- amorphous multicomponent oxide with In, Ga and Zn cations in a mole ratio of 2:1:1, O atom (bonded to 2 In and 2 Zn; 3.46 Å from the defect) at an O vacancy (charge 0; the missing O was bonded to 4 In; nearest metals In at 1.9 Å, In at 2.2 Å, In at 2.6 Å, In at 2.7 Å and Zn at 3.2 Å): LAK on r2SCAN geometries (remark: such values missed their lab check; a learned potential made the glass) ¹⁷O quadrupole coupling constant (C_Q) 1.99 MHz
- amorphous multicomponent oxide with In, Ga and Zn cations in a mole ratio of 5:1:6, O atom (bonded to 2 In and 2 Zn; 3.37 Å from the defect) at interstitial H (charge -1; as a hydroxyl; nearest metals Zn at 2.4 Å, Ga at 2.5 Å, Zn at 2.6 Å, In at 2.8 Å and In at 3.0 Å): r²SCAN (remark: such values missed their lab check; a learned potential made the glass; it may ionize in a larger cell; metals trap two of the electrons, and in HSE06 such forms are almost never as stable as charge +1) ¹⁷O quadrupole coupling constant (C_Q) 2.82 MHz, asymmetry η$_{Q}$ of the quadrupole coupling tensor 0.62